Simulation summary

Crystal	Symmetry	Case	Theory	Remark	Principal ¹⁴N hyperfine value (smallest in size) [MHz]	Principal ¹⁴N hyperfine value (middle in size) [MHz]	Principal ¹⁴N hyperfine value (largest in size) [MHz]	Core-polarization part of the isotropic ¹⁴N hyperfine coupling [MHz]
beta-trisilicon tetranitride	-	Al substituting for Si complexed with Mg substituting for Si, charge 0, spin 1/2, about C1 symmetry, nucleus: N with 2 Si at 1.63 to 1.66 Å and 1 Mg at 1.92 Å, 3.07 Å from the atom with the most spin	HSE06	-	0.88	0.97	6.07	-1.60
wurtzite AlN	P63mc	Zn on Al's site next to Zn on Al's site, charge 0, spin 1, about Cs symmetry, nucleus: N with 3 Al at 1.90 Å and 1 Zn at 2.30 Å, 3.16 Å from the atom with the most spin	HSE06	sensitive to the k-mesh	-5.39	-5.73	41.0	-15.6
gallium mononitride	-	Fe substituting for Ga complexed with Ge substituting for Ga, charge +1, spin 5/2, about Cs symmetry, nucleus: N with 1 Ge at 1.88 Å, 2 Ga at 1.98 Å and 1 Fe at 2.01 Å, 2.01 Å from the atom with the most spin	HSE06	-	3.53	4.04	6.77	-1.20
hexagonal boron nitride	-	Al substituting for B, at the measured lattice, charge -1, spin 1/2, about Cs symmetry, nucleus: N with 2 B at 1.41 Å and 1 Al at 1.79 Å, 3.34 Å from the atom with the most spin	HSE06	this charge is never the stable one	9.31	9.42	17.2	-2.20